Simulation summary

Within r2SCAN+D3(BJ), a 2D form of V3S2 [I4/mmm] (1 monolayer) is found to have a cleavage energy E_cl of 0.78 J/m^2.
Within DFT-HSE06, Pb substituting for Si (next to 6 Hf and 2 Si) in HfSi2 [C2/c] (1 in 20) is found to have an electronic density of states near the Fermi level (within about 0.4 eV) of 0.227 states/eV per atom.
Within DFT-r2SCAN, a neutral Co-on-Ni antisite (site 3 of 3) in CoNi7 [P-6m2] (24-atom cell) is found to have an average outward movement of the atoms coordinating the defect site of -0.006 Å and a largest host-atom relaxation distance of 0.019 Å.
Within r2SCAN+SOC, the (100) surface of Ta3V2C5 [C2/m] (4.4 Å film) is found to have an electronic density of states near the Fermi level (within about 0.2 eV) of 0.486 states/eV per atom.